Calculated properties

Calculations on an Al atom (in CH3AlClO3; bonded to C and Cl, and to 3 O of the surface) of the adsorbed product of the step O-AlMeCl* + O3 → O-AlCl(CH2-OOOH)* (earlier: AlMe2Cl monomer binds at O-H and loses Me as CH4) on hydroxylated α-Al2O3(0001), with 15.3 bridging OH per nm² (coverage 0.73 per nm²) with HSE06 ΔSCF on r²SCAN+rVV10 geometries (remark: not checked against measurements; the product may have lower forms) yield a shift in Al 2p3/2 binding energy from that of Al bonded to 2 C and Cl in gas-phase dimethylaluminum chloride (DMAC) of -2.46 eV.